crystal & case & functional & remark & result \\
\hline
an extra Cs atom in hydrogenated amorphous silicon nitride (SiN:H) with 20% H & charge +1, mean over cells & r2SCAN+rVV10 on r2SCAN geometries & not checked against measurements; the glass is a bond-switching model; the guest binds to a flaw of the glass in some cells & effective migration barrier over 10 Å, measured from the lowest site 5.09 eV \\
Ru(0001) (clean surface) & tetrakis(dimethylamido)hafnium adsorbed on a full inhibitor layer of 3-hexyne (bound by hexyne → C6H9* + ½ H2; 3.2 per nm²), less one molecule per cell,, cell footprint 1.57 nm² & transition-state theory on r2SCAN+rVV10 & not checked against measurements; a better pose may have been missed; with estimated vibrations & log10 of the first-order rate constant for molecular desorption in s⁻¹ at 150 °C 12.1 \\
intralayer interstitial Mo in free-standing monolayer MoSe₂ (2H phase) & - & rev-vdW-DF2 & the same atoms are lower as another defect; such values missed their lab check & transition level ε(+/0) measured from the VBM 0.32 eV; transition level ε(+/0) measured down from the CBM 1.17 eV; ε(+1/0) vs. vacuum -5.21 eV; transition level ε(0/-) measured from the VBM 1.47 eV; transition level ε(0/-) measured down from the CBM 0.02 eV; ε(0/-1) vs. vacuum -4.06 eV \\
C₂H₆ on the bare (111) surface of bixbyite Y₂O₃ & not dissociated, surface concentration 0.52E14 cm-2 & r2SCAN+rVV10 & - & min. d(H–Y), adsorbate H to surface Y 2.64 angstrom; largest change in C-H bond length on adsorption 0.008 angstrom; largest-magnitude change in C-C bond length on adsorption (signed) 0.001 angstrom \\
gas-phase insertion reaction of SiF₂ with SiHCl₃ giving SiHF₂SiCl₃ & - & CCSD(T)//ωB97X-D3(BJ) & - & H(products) − H(reactants) at 298 K -113.5 kJ mol⁻¹ \\
Al(111) with 8.2 H per nm² on its terrace & etch step *AlH + *H → AlH2(g) (the Al is an adatom, and takes H from the terrace), 1.10 nm² cell & transition-state theory on r2SCAN+rVV10 & not checked against measurements; the products lie above the transition state & decimal logarithm of the rate constant for surmounting the barrier (s⁻¹) at T = 25 °C 9.2; decimal logarithm of the rate constant for surmounting the barrier (s⁻¹) at T = 250 °C 11.0; decimal logarithm of the rate constant for surmounting the barrier (s⁻¹) at T = 600 °C 12.1 \\
[Mn(H₂O)₆]²⁺(aq) ⇌ [Mn(OH)(H₂O)₅]⁺(aq) + H⁺(aq) & - & LC-ωPBE-D3(BJ)/SMD//B3LYP-D4 with no outer waters and a literature proton hydration energy & the same calculation in ωB97M-V/SMD missed its lab check; the method's mean absolute error on like measurements is 4.1 log units & negative base-10 logarithm of the acid dissociation constant at 25 °C 11.1 \\
SiMe4 adsorbed on bare Si(100), with buckled dimers (p(2×2)) & not dissociated, surface concentration 0.85E14 cm-2 & r2SCAN+rVV10 & - & substrate deformation energy E_def,sub 0.01 eV; ΔE_def of the adsorbate 0.02 eV; interaction energy of the deformed adsorbate and surface -0.51 eV; dispersion component of the adsorption energy from the nonlocal correlation functional -0.29 eV \\
Sb-doped wurtzite GaN with Sb on 25% of cation sites & fully relaxed, single Ga₃₆Sb₁₂N₄₈ SQS & PBEsol & not checked against measurements & lattice parameter a 3.312 angstrom; lattice parameter c 5.312 angstrom \\
rutile (titanium dioxide) & O vacancy, charge +1, spin 1/2, about Cs symmetry, nucleus: Ti with 5 O at 1.75 to 1.98 Å, 2.84 Å from the atom with the most spin & PBEsol on HSE06 geometries & hardly checked against measurements for such a metal; the defect's images may have set the spin's place; much of the isotropic part may be the PAW potential's error; its structure isn't quite that of the measured centre; the orbital term is left out, and may be large & isotropic HFCC of titanium-47 -0.10 MHz \\
cubic boron arsenide & N interstitial defect, +1 charge state, 1 × 10²⁰ defects per cm³, excluding phonon scattering by free carriers & HSE06 (partly with r2SCAN force constants) + T-matrix and Boltzmann transport & the same calculation in r2SCAN missed its lab check on dopants that give free carriers; from a small supercell, whose images affect the defect strongly; rough, as an atom is too loosely held to be harmonic & κ_lat(200 K) 192 W/(m K); κ_lat(400 K) 124 W/(m K); κ_lat(600 K) 100 W/(m K) \\
Σ49 (9-14)[11-2] symmetric tilt grain boundary in fcc Cu & - & RPBE & the same calculation in r2SCAN missed its lab check & GB energy 0.839 J m-2 \\
dissociative electron capture by gaseous HfHF to give HfF⁻ and atomic hydrogen & - & ωB97M-V//ωB97X-D3(BJ) & not checked against measurements; spin-contaminated & 0 K thermochemical threshold energy 2.66 eV \\
Ni3 cluster adsorbed on clean GaN(101̄0) & lowest-energy structure found, unreacted with the surface & PBEsol & the same calculation in r2SCAN+rVV10 missed its lab check & per-atom dissociation energy of the supported cluster into isolated adatoms 0.75 eV; reaction energy for cluster(N) → cluster(N−1) + isolated adatom, all adsorbed 1.14 eV; per-atom energy with the bulk metal as zero 1.44 eV; E_bind per atom, free-atom reference (positive = stable) 4.02 eV \\
β-Si₃N₄(0001) with surface densities of 6.0 nm⁻² for NH₂ and 6.0 nm⁻² for NH & band of the bend of NH bonded to two Si (the lower in wavenumber of 2 such; one mode per cell) at the reacting site before the step N-H* + Hf(NMe2)4 → N-Hf(NMe2)3* + HNMe2, cell covering 1.5 square nanometres & PBEsol & not checked against measurements & infrared intensity I_⊥ (per cell, field perpendicular to the surface plane) 3.3 km/mol \\
an isolated pair of neutral Mg and Tl atoms & lowest electronic state found, relative to the separate atoms & scalar-relativistic PBE0 & not checked against measurements & interatomic potential at 0.6 Å 813.8 eV; interatomic potential at 0.7 Å 486.6 eV; interatomic potential at 0.8 Å 306.6 eV \\